| formula | symmetry | case | method | result |
|---|---|---|---|---|
| LaFI2 | - | sheet | HSE06+D3 | calculated minimum direct band gap 3.837 eV |
| BaSrO8 | P2/m | 1 + 1 superlattice | DFT-PBEsol | mean atomic volume 15.8 Å^3/atom |